Within r2SCAN+rVV10, TbBrCl$_{2}$ in C2/m, monoclinic is found to have a d$_{NN}$(Tb–Cl) of 2.65 angstrom and a d$_{NN}$(Tb–Br) of 2.80 angstrom.
Within DFT-r2SCAN, SrMg$_{2}$IrGa in P4/mmm, tetragonal is found to have an elastic shear modulus of 25.7 GPa, an elastic modulus (E) of 67.8 GPa, a Poisson ratio of 0.32, a theoretical density of 5.45 g/cm^3, a modulus of hydrostatic compression of 62.7 GPa and an elastic anisotropy (universal index) of 12.